{"formula": "Rb5Nb12O32", "sg": "P2/m, no. 10", "xc": "r2SCAN", "crystal density [g/cm3]": 4.44, "energy above the lowest-energy combination of other phases [meV per atom]": 4, "atomisation energy per atom [eV/atom]": 6.33, "total density of states (TDOS) at EF [per eV per atom]": 0.11}